| Formula | Space group | Case | Theory | Specific surface energy [J/m2] |
|---|---|---|---|---|
| CaAg2S2 | I41/amd | (100) surface | DFT (r2SCAN) | 0.4 |